DD-PBE0 on HSE06 geometries gives a pair made of interstitial lithium and a zinc atom occupying a gallium lattice site in monoclinic gallia (charge +1, spin 1/2, on the Ga site with 4 O at a mean 1.84 Å, about C1 symmetry, nucleus: Ga with 6 O at 1.92 to 2.08 Å, 2.01 Å from the atom with the most spin) (remark: the isotropic part lacks core polarization) a gallium-69 contact hyperfine constant of -49.3 MHz and a Ga-69 dipolar hyperfine constant A_dip (A∥ = A_iso + 2A_dip) of -0.19 MHz.
DD-PBE0 on HSE06 geometries gives a calcium atom occupying a gallium lattice site in GaN (gallium(III) nitride) (charge 0, spin 1/2, about Cs symmetry, nucleus: Ga with 4 N at 1.94 to 1.96 Å, 3.4 Å from the atom with the most spin, mean of 2 alike) (remark: the isotropic part lacks core polarization) a gallium-69 contact hyperfine constant of -6.23 MHz and a Ga-69 dipolar hyperfine constant A_dip (A∥ = A_iso + 2A_dip) of 0.41 MHz.
PBEsol on HSE06 geometries gives a gallium-on-phosphorus antisite in GaP (gallium(III) phosphide) (charge +1, spin 3/2, about Td symmetry, nucleus: Ga with 4 P at 2.35 to 2.37 Å, 5.97 Å from the atom with the most spin, mean of 12 alike) (remark: the ground state is unsure; the isotropic part lacks core polarization) a gallium-69 contact hyperfine constant of 13.0 MHz and a Ga-69 dipolar hyperfine constant A_dip (A∥ = A_iso + 2A_dip) of 1.98 MHz.
r²SCAN on HSE06 geometries gives interstitial iron in GaAs (gallium(III) arsenide) (charge +1, spin 3/2, about C3v symmetry, nucleus: Ga with 4 As at 2.41 to 2.53 Å and 1 Fe at 2.56 Å, 2.56 Å from the atom with the most spin, mean of 3 alike) (remark: the isotropic part lacks core polarization; in a test radical the isotropic part was over 25% off the all-electron value) a gallium-69 contact hyperfine constant of -16.8 MHz and a Ga-69 dipolar hyperfine constant A_dip (A∥ = A_iso + 2A_dip) of -1.84 MHz.